Simulation summary

When a Si dangling bond (backed by three Si, a model of the Pb1 centre) with added S near the interface of Si4O5N2/Si(001) interface (1.1 Å from interface 2 on the Si side) is calculated with DFT-HSE06 (remark: one site in one model; the site was built around H, so may be tight; a lower structure may be missing; the passivant also bonds to other atoms; not checked against measurements), the detachment energy of sulfur as a free atom, with the charge state staying at +1 is 2.99 eV, the detachment energy of sulfur as a free atom, with the charge state staying at 0 is 2.53 eV, the detachment energy of sulfur as a free atom, with the charge state staying at -1 is 2.83 eV, the binding energy referenced to a single S atom in vacuum (p-type limit with EF at the Si VBM, positive for exothermic binding) is 2.99 eV, the BE relative to gas-phase atomic S (EF = (EC + EV)/2 of Si, positive = favorable binding) is 2.56 eV and the dissociation energy to release a free S atom with the Fermi level at the CBM of Si (positive if bound) is 2.82 eV. We ran DFT-PBEsol on an ordered alloy formed by replacing 1 out of every 8 N atoms with P in TiN (titanium nitride) (Fm-3m) (neutral Ti8N7P cell of symmetry Fm-3m, in tension along [100], other stresses relaxed) (remark: not checked against measurements; earlier instabilities weren't tested; the pure host has one before its peak) and found that its ideal tensile strength (first maximum of the true stress) is 31.9 GPa, its critical engineering strain εc at peak tensile stress is 15 % and its change in ideal tensile strength relative to the pure host is -4.1 %. We ran LAK on r2SCAN geometries on an O atom (bonded to 3 In and 1 Zn; 2.51 Å from the defect) at an O vacancy holding one H (charge -1; as H on metal; the missing O was bonded to 1 In, 1 Ga and 2 Zn; nearest metals Zn at 1.6 Å, Ga at 1.7 Å, Zn at 2.0 Å, In at 2.6 Å and Zn at 3.2 Å) in In-Ga-Zn oxide (amorphous, 4:2:3 metal atomic ratio) (remark: such values missed their lab check; a learned potential made the glass; it may ionize in a larger cell; metals trap two of the electrons, and in HSE06 such forms are almost never as stable as charge +1) and found that its nuclear quadrupole coupling constant C_Q of ¹⁷O is 1.82 MHz. We ran r2SCAN+rVV10 on a short-circuited RuAl(110)/Hf0.5Zr0.5O2(001)/RuAl(110) capacitor with a ferroelectric Pca2_1 film (8 cation planes thick, ordered alloy, CsCl-type RuAl strained to fit the film, abrupt single-domain model, polarization counted from cubic fluorite, with 1/2 H added for each outermost cation at its top interface, polarized toward the top interface, planes counted from the interface that the polarization points away from) (remark: not checked against measurements) and found that its average Bader charge of the cations in cation plane 1 is 2.50 e, its average Bader charge of the cations in cation plane 2 is 2.67 e, its average Bader charge of the cations in cation plane 3 is 2.67 e, its average Bader charge of the cations in cation plane 4 is 2.67 e, its average Bader charge of the cations in cation plane 5 is 2.67 e and its average Bader charge of the cations in cation plane 6 is 2.67 e. When the reaction Hf(N(CH3)2)3(NH2)(Cp)* → Hf(N(CH3)2)3Cp(NH)* + H* on Hf/N-terminated HfN(100) is calculated with optB88-vdW//rev-vdW-DF2 (remark: this method puts whole depositions too far uphill), the reaction energy relative to isolated adsorbed species, without coadsorbate interactions is -0.93 eV. We ran DFT-r2SCAN on an O vacancy with added N near the interface of amorphous HfO2 on amorphous SiO2 (1.2 Å into the amorphous HfO2 from interface 1) (remark: one site in one model; a nearby site is lower; a lower state of another sort isn't counted; a lower structure may be missing; the passivant doesn't stay bonded at the defect; includes a wider rearrangement of the stack; an unsure charge correction; not checked against measurements) and found that its binding energy of N relative to a free N atom (positive if bound), Fermi level at the VBM of amorphous HfO2 is 5.40 eV. When parallel bilayer GaS with AbbA BccB stacking (under -2% biaxial strain, stacking listed bottom to top, anions in uppercase) is calculated with HSE06 on r2SCAN+rVV10 geometries (remark: not checked against measurements), the difference in mean electrostatic potential at the atomic sites (upper layer minus lower) is -9.3 mV. When a Si dangling bond (backed by three Si, a model of the Pb1 centre) near the interface of SiO2 on Si(001) (model 2) (1.1 Å into the Si from interface 2, total charge 0, reaction: Si• + HF → Si-F + H) is calculated with r2SCAN+rVV10 + transition-state theory with a kT/h prefactor (remark: one path at one site in one model; the released atom ends up bonded, not free; an end point may not be fully relaxed; the products have a lower arrangement; not checked against measurements), the log10(k_rev/s⁻¹) with zero-point energy correction at 125 °C is -4.5 and the log10(k_rev/s⁻¹) with zero-point energy correction at 400 °C is 2.8. When a Ga atom (neighbours O at 1.87, 1.93, 1.94 and 1.95 Å; H at 1.78 Å; nearest metal Ga at 3.02 Å; 1.78 Å from the defect) at an O vacancy holding two H (charge 0; as two H on metals; the missing O was bonded to 2 In, 1 Ga and 1 Zn; nearest metals Zn at 1.7 Å, Ga at 2.0 Å, In at 2.8 Å, In at 2.8 Å and In at 3.2 Å) in In-Ga-Zn oxide (amorphous, 3:2:1 metal atomic ratio) is calculated with LAK on r2SCAN geometries (remark: such values missed their lab check; a learned potential made the glass; includes a lasting rearrangement of the glass), the ⁷¹Ga quadrupole coupling constant (C_Q) is 20.3 MHz and the EFG asymmetry parameter η is 0.39. We ran DFT-r2SCAN on Ga_Al in RhAl (rhodium aluminide) (Pm-3m) (remark: not checked against measurements) and found that its Ga impurity formation energy, referenced to bulk Ga and bulk Al is 0.87 eV. When a Ga atom (bonded to 4 O; 3.52 Å from the defect) at an O vacancy (charge +2; the missing O was bonded to 3 Ga and 1 Zn; nearest metals Zn at 2.3 Å, Ga at 2.4 Å, Ga at 2.5 Å, Ga at 2.6 Å and Ga at 3.2 Å) in amorphous Ga-Zn-O with Ga:Zn = 5:1 is calculated with LAK on r2SCAN geometries (remark: such values missed their lab check; a learned potential made the glass; includes a lasting rearrangement of the glass), the ⁷¹Ga quadrupole coupling constant (C_Q) is -14.8 MHz. When As on Ga's site next to B on Ga's site in zinc-blende GaAs (F-43m) (charge +2, Cs symmetry, local vibrational mode: the 2nd highest of 3) is calculated with HSE06 at r2SCAN's lattice, the harmonic vibrational frequency (64-site supercell, single k-point) is 525 cm-1.